With CCSD(T)//ωB97X-D3(BJ), we obtain for the gas-phase dissociative ionization e⁻ + 1-C6H12 → CH3CH2CHCH2CHCH2 + H⁺ + 2 e⁻ (parent molecule: 1-hexene) a thermochemical threshold energy at 0 K of 17.82 eV. Calculations on the reaction SiHCl3(g) → SiHCl2* + Cl* (dissociative adsorption) at the two atoms of one dimer (bare Si and bare Si) on otherwise Cl-saturated Si(001)(2×1) (2.36 nm² cell) with r2SCAN+rVV10 (remark: this method missed its lab check on barriers) yield an activation barrier (from the adsorbed state) of 0.29 eV, a transition-state energy (relative to the separated reactants) of -0.30 eV, a reverse barrier of 1.86 eV and an overall barrier (largest rise from any state to a later one) of 0.29 eV. With optB88-vdW//rev-vdW-DF2, we obtain for single-atom Cl adsorbate on the W(110) facet (remark: the same calculation in rev-vdW-DF2 missed its lab check) an adsorption energy (negative if bound) of -4.19 eV and a formation energy (against HCl(g) and H2(g)) of -1.98 eV. Calculations on an N vacancy with added 2 H near the interface of Si3N4 on Si(001) (0.1 Å into the Si from interface 1) with HSE06 (remark: one site in one model; not checked against measurements) yield a binding energy (positive if bound) relative to 2 separate atoms of interstitial H 4.3 Å into the amorphous Si3N4 (Fermi level at the VBM of Si) of 0.47 eV, a binding energy (positive if bound) relative to 2 separate atoms of interstitial H 4.3 Å into the amorphous Si3N4 (Fermi level at mid-gap of Si) of 1.46 eV and a binding energy (positive if bound) relative to 2 separate atoms of interstitial H 4.3 Å into the amorphous Si3N4 (Fermi level at the CBM of Si) of 2.26 eV. Calculations on wurtzite AlN with Mg on 8.33% of the cation sites and Hf on 8.33% of the cation sites ((0001) film at -1% biaxial strain, one quasi-random Al40Mg4Hf4N48 cell) with PBEsol (remark: not checked against measurements) yield a static permittivity perpendicular to c (at fixed strain) of 8.73 and a static permittivity along c (at fixed strain) of 11.22. With rev-vdW-DF2, we obtain for the decomposition of surface-bound CH3N to surface-bound CH2N and hydrogen adatom on Ru(0001) a C-H distance in the transition state (breaking bond) of 1.55 Å, a magnitude of the transition state's imaginary frequency (rigid slab) of 858 cm-1, a net Bader charge on the adsorbate in the transition state of -0.59 e and a zero-point correction to the forward barrier of -0.15 eV. Calculations on a Cu-on-Ta substitution (Cu_Ta) in trigonal Ta2N (No. 162) with optB86b-vdW on r2SCAN geometries (remark: not checked against measurements) yield a solution energy (against bulk Cu and bulk Ta) of 2.49 eV. Calculations on substitutional Ni on one Si site 1.5 Å below the Si-terminated CoSi2(111) surface with RPBE on rescaled rev-vdW-DF2 geometries (remark: the same calculation in rev-vdW-DF2 missed its lab check on pure metals; the thin clean slab is slightly more stable with its upper planes slid) yield a substitution energy (Ni taken from ferromagnetic solid Ni, Si returned to solid Si) of 0.77 eV and a segregation energy (from the like site 6.1 Å deep, negative if this site is favored) of 0.14 eV. Calculations on an In atom (bonded to 5 O; 1.83 Å from the defect) at an O vacancy (charge +2; the missing O was bonded to 3 In and 1 Zn; nearest metals In at 1.8 Å, Zn at 2.2 Å, In at 2.4 Å, In at 2.6 Å and Zn at 3.3 Å) in a-InGaZnO4 model prepared by cooling at 270 K/ps with r2SCAN (remark: not checked against measurements; a learned potential made the glass; includes a lasting rearrangement of the glass; without the cell's charged background, about 0.2 eV higher per unit of positive charge; with the core hole its sign may differ) yield an initial-state In 1s binding-energy shift (relative to its element's mean in the defect-free film) of 0.76 eV and an initial-state In 1s binding-energy shift (relative to the same atom without the defect) of 0.70 eV. With r2SCAN ΔSCF on r2SCAN+rVV10 geometries, we obtain for a C atom (in C3H8HfN; bonded to 3 H and N) of the adsorbed product of the step O-H* + (O)2Hf(NEtMe)2* → (O)3Hf(NEtMe)* + HNEtMe (earlier: Hf(NEtMe)4 binds at O-H and loses NEtMe as HNEtMe, then the grafted group loses NEtMe as HNEtMe to another O-H) on hydroxylated α-Al2O3(0001), with 15.3 bridging OH per nm² (coverage 0.73 per nm²) (remark: its lab check passed, but had no case like this; the product may have lower forms) a core-level C 1s binding energy (from the vacuum level of the adsorbate-free surface, calibrated to one measured line) of 289.80 eV. Calculations on N at the Σ9 (114)[1-10] symmetric tilt grain boundary in bcc Mo (most stable interstitial site, one solute atom per 0.84 nm²) with r2SCAN (remark: this method missed its lab check) yield a segregation energy from an interstitial site in bulk Mo (negative if bound) of -2.25 eV. Calculations on substitutional B at the Cu site 3.5 Å below the Al-terminated θ-CuAl2(001) surface with r2SCAN+rVV10 on rescaled rev-vdW-DF2 geometries (remark: the same calculation in rev-vdW-DF2 missed its lab check on pure metals) yield a substitution energy (B taken from gaseous BH3 minus 3/2 H2, Cu returned to solid Cu) of 0.45 eV. Calculations on a S-on-O substitution (S_O) in baddeleyite (ZrO2) (on the O site with 3 Zr neighbours at a mean 2.09 Å, net spin 0 μB at charge +2 and 1 μB at charge +1) with r2SCAN (remark: it has rearranged away from the named sites; one charge is never the lowest (negative U); the host also self-traps holes; such energies were too low in their lab check) yield a vertical photoionization energy (hole release from charge +2) of 3.77 eV. Calculations on a 4-atom Rh cluster on bare TiC(100) (lowest form found, unreacted with the surface) with r2SCAN+rVV10 (remark: this method missed its lab check; rests on an intact structure that is metastable against reacting with the surface) yield a binding energy per atom against isolated adatoms (positive if bound) of 0.58 eV, an energy to detach one atom as an isolated adatom of 0.88 eV, an energy per atom relative to the bulk metal of 1.05 eV, a binding energy per atom against free atoms (positive if bound) of 4.74 eV and an energy to split into adsorbed clusters of 2 and 2 atoms of 0.79 eV. With ωB97M-V/SMD//B3LYP-D4, we obtain for the aqueous oxidation of the Ge-Ge bond of GeH(GeH3)(SiH3)-GeH3 (a cluster model of SiGe) by H2O2 (3 further explicit waters, etchant at 1 mol/L, one-step oxidation) (remark: this method missed its lab check; B3LYP-D4 and ωB97M-V disagree, so the saddle may be misplaced; probably too high, as this functional overestimates saddles with a long O-O bond; ωB97M-V's barriers for Ge and SiGe are far above those from measured etch rates) a Gibbs energy barrier at 25 °C (largest rise from the reactants or any minimum reached first) of 183.0 kJ/mol, a log10 of the Eyring rate per bond in s⁻¹ (25 °C, 1 mol/L of etchant) of -19.3 and a log10 of the second-order Eyring rate constant per bond in L mol⁻¹ s⁻¹ (25 °C, dilute limit) of -19.3. Calculations on a surface Ir atom (bonded to 9 Ir, and to Cl of the adsorbate; 0.1 Å above the adsorbate-free surface's top heavy atom; one of 2 alike) beside intact adsorbed MoCl5 on clean (111) surface of iridium (coverage 0.98 per nm²) with r2SCAN on r2SCAN+rVV10 geometries (remark: may be in another magnetic state) yield a Bader charge of Ir (ground state) of 0.10 e and a Bader charge of Ir (with the core hole, counting its charge) of -0.06 e. With RPBE on r2SCAN+rVV10 geometries, we obtain for lone indium atom on a free-standing one-layer 1T-HfSe2 membrane with one missing Se atom in the top face (remark: not checked against measurements; assumes that the spin changes freely) a barrier to pass through the sheet from where it lands (from above) of 2.98 eV and a barrier to pass through the sheet from where it lands (from below) of 2.89 eV. With RPBE on r2SCAN+rVV10 geometries, we obtain for one Ir atom on free-standing graphene with a 21.8° tilt boundary of pentagons and heptagons (remark: the same calculation in r2SCAN+rVV10 missed its lab check) a binding energy (at its deepest site, against the free atom, positive if bound) of 1.38 eV, an energy relative to the free atom (at the transition state for passing through) of 1.99 eV, an energy relative to an adatom on the pristine sheet (at its deepest site) of -0.73 eV and an energy relative to an adatom on the pristine sheet (at the transition state for passing through) of 2.64 eV. Calculations on HfO2 (T phase, P42/nmc symmetry) (clamped to the polar phase's (011) plane at -3% biaxial strain, in its own lowest orientation) with r2SCAN+rVV10 (remark: this method missed its lab check; the tetragonal cell is distorted, and is tetragonal only on average) yield a mean static permittivity (at fixed strain) of 17.6, a static permittivity normal to the film (at fixed strain, with its fourfold axis at about 45° to the film's normal) of 13.8, a lowest principal static permittivity (at fixed strain) of 12.9, a middle principal static permittivity (at fixed strain) of 19.0 and a highest principal static permittivity (at fixed strain) of 21.0. Calculations on Si on N's site in β-Si3N4 (P63/m) (on the N site with 3 Si neighbours at a mean 1.73 Å, net spin 1 μB at charge +2 and 0 μB at charge +1) with DD-r2SCAN yield a mass-weighted displacement ΔQ between the charge states (+2/+1) of 1.18 amu^½ Å and a largest displacement of an atom between the charge states (+2/+1) of 0.12 Å. With PBEsol, we obtain for wurtzite ZnO containing 25 at.% cadmium relative to total cations (stress-free, one quasi-random Zn36Cd12O48 cell, uniform polarization reversal through the layered hexagonal structure) (remark: not checked against measurements) a switching barrier of 107.3 meV per formula unit, an energy of the reversed state relative to the start, with the dopants left in place of 0.7 meV per formula unit and a spontaneous polarization (half the charge switched along c) of 79.7 μC/cm². Calculations on an O vacancy in amorphous In-Ga-Zn oxide (In:Ga:Zn = 2:1:3) with HISS (remark: a learned potential made the glass; not checked against measurements) yield a standard deviation over samples of the long-range migration barrier from the deepest site (charge +2) of 0.32 eV. Calculations on wurtzite Zn0.67Mg0.33O containing 4.17 at.% calcium relative to total cations (stress-free, one quasi-random Zn30Mg16Ca2O48 cell) with r2SCAN+rVV10 yield a volume per cation site of 23.79 Å³, a c/a ratio of 1.581 and a mean internal parameter u of 0.3855. With BEEF-vdW on rescaled rev-vdW-DF2 geometries, we obtain for substitutional As on one Al site 1.1 Å below the Al-terminated Al3Ta(110) surface (remark: the same calculation in rev-vdW-DF2 missed its lab check on pure metals) a substitution energy (As taken from gaseous AsH3 minus 3/2 H2, Al returned to solid Al) of -0.11 eV and a segregation energy (from the like site 4.0 Å deep, negative if this site is favored) of -0.45 eV.